{"formula": "GaMe3 adsorbed on bare amorphous Al2O3", "case": "coverage 0.90 per nm², reacted: split into GaC2H6 (on O) and CH3 (on Al), 1 Ga-C bond opened", "xc": "ωB97M-V//r2SCAN+rVV10", "remark": "not checked against measurements; one small patch, and a learned potential made the glass; other products may be lower", "reactive adsorption energy from the gas (negative if exothermic) [eV]": -2.44}
{"formula": "β-Si3N4", "sg": "P6_3/m", "case": "substitutional Se on the N site, N position 2c on the triad axis, defect charge -1, n_defect = 1 × 10²⁰ cm⁻³, carrier–phonon scattering omitted", "xc": "PBEsol (partly with r2SCAN force constants) + T-matrix and Boltzmann transport", "remark": "the same calculation in r2SCAN missed its lab check on dopants that give free carriers; the defect's scattering is probably a little low; this method makes the pure crystal's conductivity far too high", "mean phonon-defect scattering rate from the force-constant change alone (2 THz) [ns⁻¹]": 0.94, "mean phonon-defect scattering rate from the force-constant change alone (3 THz) [ns⁻¹]": 9.7, "mean phonon-defect scattering rate from the force-constant change alone (4 THz) [ns⁻¹]": 13, "mean phonon-defect scattering rate from the force-constant change alone (6 THz) [ns⁻¹]": 160, "mean phonon-defect scattering rate from the force-constant change alone (8 THz) [ns⁻¹]": 150, "mean phonon-defect scattering rate from the force-constant change alone (12 THz) [ns⁻¹]": 150}
{"formula": "W(110) with one threefold-site O atom per two top-layer W atoms (2×1 periodicity)", "case": "Zn atom (in C2H5Zn; bonded to C, and to 3 W of the surface) of the adsorbed product of the step ZnEt2 → ZnEt* + Et*, coverage 0.88 × 10¹⁴ cm⁻²", "xc": "PBEsol ΔSCF on r2SCAN+rVV10 geometries", "remark": "not checked against measurements; the product may have lower forms", "core-level Zn 2p3/2 binding-energy shift (relative to Zn bonded to 2 C in gaseous ZnEt2, after adding the adsorbate-free surface's work function) [eV]": -1.87}
{"formula": "vacuum-separated ZrO2 (001) slab containing 6 cation planes and constructed from the tetragonal structure (space group P42/nmc)", "case": "planes indexed using lattice constants 3.6, 3.6, 5.2 Å, after adsorption of 2 HCl on each face of the 26 Å² cell", "xc": "LDA on r2SCAN+rVV10 geometries", "remark": "not checked against measurements; the bare film is only metastable", "energy change from the bare film (per HCl taken up, negative if favorable) [eV]": -1.736}
{"formula": "In-Ga-O in the amorphous phase (In:Ga at. ratio 3:1)", "case": "O atom (bonded to 3 In; 3.24 Å from the defect) at an O vacancy holding one H (charge +1; as H on metal; the missing O was bonded to 3 In and 1 Ga; nearest metals In at 2.1 Å, In at 2.1 Å, Ga at 2.4 Å, In at 2.6 Å and In at 3.6 Å)", "xc": "r2SCAN", "remark": "not checked against measurements; a learned potential made the glass; without the cell's charged background, about 0.2 eV higher per unit of positive charge; with the core hole its sign may differ", "initial-state O 1s binding-energy shift (relative to its element's mean in the defect-free film) [eV]": -0.55, "initial-state O 1s binding-energy shift (relative to the same atom without the defect) [eV]": 0.05}
{"formula": "MoPt2-type WPt2", "xc": "TASK", "remark": "not checked against measurements", "Fermi surface area summed over both spins [Å⁻²]": 34.3, "mean Fermi velocity [×10⁵ m/s]": 7.06, "density of states at the Fermi level [states/(eV atom)]": 0.530}
{"formula": "interstitial O2 molecule in amorphous In-Ga-Zn oxide (In:Ga:Zn = 4:1:1)", "xc": "HSE06 (relaxed in HSE06)", "remark": "a learned potential made the glass; not checked against measurements; it may sooner change its charge at most sites; a lower hop is often missed; one hop doesn't show how mobile it is; the sites that gave a value needn't be typical", "standard deviation over sites beside voids of the lowest single-hop barrier (charge 0, O2 moves to another place) [eV]": 0.87}
{"formula": "Co2Si (cobalt silicide)", "sg": "Pnma", "case": "randomly located cobalt vacancy defects (V_Co), orientational average without atomic motion, starting from ferromagnetic order, defects on 9% of cobalt positions or 6.2 out of 100 sites in the crystal", "xc": "LDA + Kubo-Greenwood on PBEsol geometries", "remark": "may be somewhat high, as the method gives the perfect crystal a resistivity too; unreliable and perhaps mostly an artifact, as the method gives even the perfect crystal a sizable resistivity; the host has few or slow carriers, so it may be off severalfold; any ferromagnetism of this host is weak, and may not be real", "residual resistivity of one spin channel alone (spin parallel to the starting moments) [μΩ cm]": 260, "residual resistivity of one spin channel alone (spin antiparallel to the starting moments) [μΩ cm]": 270}
{"formula": "Ir", "sg": "Fm-3m", "case": "cleavage through a sheet of La on Ir sites in the (111) plane, 3.91 La per nm² or 1 per 4 primitive cells of the plane, neutral cell, cut between atomic planes 2.22 Å apart", "xc": "r2SCAN", "remark": "not checked against measurements; r2SCAN probably overstates the clean faces' magnetism", "change in the rigid work of separation per La atom (from the pure crystal's) [eV]": -1.77, "peak traction (in rigid separation) [GPa]": 30.2, "relative change in the peak traction (from the pure crystal's) [%]": -28.9}
{"formula": "In-Zn-O in the amorphous phase (In:Zn at. ratio 1:2)", "case": "O atom (bonded to 1 In and 3 Zn at 1.99 to 2.24 Å), quenched sample no. 6, free of defects", "xc": "r2SCAN with semicore states", "remark": "such values missed their lab check; a learned potential made the glass", "quadrupole coupling C_Q of ¹⁷O [MHz]": 2.26}
{"formula": "Sc-substituted rutile TiO2 (8-f.u. supercell, 2 Sc_Ti, 1 oxygen vacancy)", "case": "coherent epitaxial (101) film on SnO2, most stable of the arrangements tested, P1 structure, in the ideal rutile frame", "xc": "r2SCAN+rVV10", "remark": "not checked against measurements; the film keeps a shear from its dopants' order", "lattice constant a [Å]": 4.729, "lattice constant b [Å]": 4.750, "lattice constant c [Å]": 3.037}
{"formula": "clean (100) surface of germanium with p(2×2) ordering of buckled dimers", "case": "O atom (in MoO2; bonded to Mo, and to Ge of the surface) of the adsorbed product of the step MoO2Cl* → MoO2* + Cl* (earlier: MoO2Cl2 dissociates at its bond to Cl), coverage 0.78 × 10¹⁴ cm⁻²", "xc": "HSE06 ΔSCF on r2SCAN+rVV10 geometries", "remark": "its lab check passed, but had no case like this; the product may have lower forms", "core-level O 1s binding energy (from the vacuum level of the adsorbate-free surface, calibrated to one measured line) [eV]": 534.62}